tungsten ditelluride (WTe$_{2}$), atomically thin sheet, biaxial strain ε$_{∥}$ = +1% by HSEsol => electron affinity 3.6 eV
Hf1 Se1 Te1, atomically thin sheet by DFT (r2SCAN) => electron affinity 4.7 eV
Sb2 Sn1 Te4, atomically thin sheet, biaxial strain ε$_{∥}$ = +3% by HSE06@PBE => electron affinity 4.5 eV
YInTe2Cl2, sheet, +1.2% biaxial strain in its plane by DFT (PBE) (remark: doubtful) => electron affinity 3.9 eV